First-principles data

formula & symmetry & system & functional & result \\
\hline
ScZr2Ni2 & R-3 & (01-12) surface, no spin & r2SCAN & surface energy 1.71 J m⁻² \\
Mo2SeS3 & P63/mmc & - & r2SCAN+rVV10 & theoretical density 5.42 g/cm^3; decomposition energy ΔE$_d$ (compound minus competing phases) 1 meV per atom; cohesive energy E$_c$ 4.90 eV/atom \\
monoclinic Y$_{11}$MnGa$_{20}$O$_{48}$ & C2, monoclinic & - & r2SCANh & calculated direct gap E$_g$^dir 2.35 eV; decomposition energy ΔE$_d$ (compound minus competing phases) 20 meV per atom \\
tetragonal TiCr$_2$ & I4/mmm, tetragonal & (001) surface plane & r2SCAN & surface energy 1.86 J m⁻² \\